Within r2SCAN on HSE06 geometries, the F–N complex (F<sub>O</sub>–N<sub>O</sub>) in o-HfO<sub>2</sub> [Pca2<sub>1</sub>, no. 29] (charge -1, spin 1/2, on the O site with 3 Hf at a mean 2.10 Å and the O site with 4 Hf at a mean 2.18 Å, about C1 symmetry, nucleus: Hf with 6 O at 2.07 to 2.42 Å and 1 F at 2.15 Å, with the most spin) (remark: hardly checked against measurements for such a metal; this charge is never the stable one; the electron may be partly the host's own; the orbital term is left out, and may be large; the isotropic part lacks core polarization) is found to have an isotropic ¹⁷⁷Hf hyperfine coupling a of -12.9 MHz and an axial ¹⁷⁷Hf hyperfine coupling b (A∥ = a + 2b) of 5.11 MHz.